SnAgLa3S7 [P6_3, #173]; r2SCAN+rVV10; bulk elastic modulus: 64 GPa